First-principles data

Au2SnO4 (C2/c, #15) by r2SCAN+rVV10 -> energy of formation -0.82 eV per atom
MgTcB4 (Cmmm, #65) by r²SCAN -> energy of formation -0.25 eV per atom
Ca2AsN3 (Cmc21) by r²SCAN -> energy of formation -0.78 eV per atom
Cr2P (Pnnm) by r²SCAN -> energy of formation -0.33 eV per atom
Pa2CrSi2 (Cmcm) by r²SCAN -> energy of formation -0.38 eV per atom
Sr2TiSiO6 (I41/amd) by r²SCAN -> energy of formation -3.24 eV per atom
NaZnBi (F-43m, #216) by vdW-DF-cx -> energy of formation -0.17 eV per atom
ScInSe3 (R-3m, #166) by r2SCAN+rVV10 -> energy of formation -1.28 eV per atom